Simulation summary

Q: What does B3LYP give for cubic Cd15CuSe16 in Im-3m?
A: The volumetric mass density is 6.54 g/cc and the energy relative to competing phases is 259 meV per atom.

Q: What does r²SCAN+rVV10 give for orthorhombic GaHgSbTe in Pmm2?
A: The volumetric mass density is 6.82 g/cc, the energy relative to competing phases is 66 meV per atom, the cohesive energy (E_coh) is 2.41 eV per atom and the total DOS at the Fermi energy is 0.03 per eV per atom.

Task: estimate the r2SCAN result for tetragonal CuTaTi in P4/nmm.
Answer: volumetric mass density 10.46 g/cc, energy relative to competing phases 37 meV per atom, cohesive energy (E_coh) 5.57 eV per atom and total DOS at the Fermi energy 0.89 per eV per atom

Task: estimate the r2SCAN result for marcasite-type ruthenium diantimonide.
Answer: volumetric mass density 8.87 g/cc, energy relative to competing phases -139 meV per atom and cohesive energy (E_coh) 4.08 eV per atom
As measured, it has a density of 9.18 g/cm³ (loellingite, 298 K).

Task: estimate the r2SCAN result for monoclinic SnIr2Dy2 in C2/c.
Answer: volumetric mass density 12.89 g/cc, energy relative to competing phases -3 meV per atom and total DOS at the Fermi energy 0.66 per eV per atom

Q: What does r2SCAN give for trigonal Rh3Mg2Ce in P-3m1?
A: The volumetric mass density is 8.20 g/cc, the energy relative to competing phases is -7 meV per atom, the cohesive energy (E_coh) is 4.62 eV per atom and the total DOS at the Fermi energy is 0.34 per eV per atom.

Task: estimate the r2SCAN result for tetragonal ZnPd2Nb in P4/mmm.
Answer: volumetric mass density 10.25 g/cc, energy relative to competing phases 4 meV per atom, cohesive energy (E_coh) 4.48 eV per atom and total DOS at the Fermi energy 0.47 per eV per atom

Q: What does r2SCAN give for Ni3Ga2TiO8 in R-3m?
A: The volumetric mass density is 5.72 g/cc, the energy relative to competing phases is 7 meV per atom and the cohesive energy (E_coh) is 5.31 eV per atom.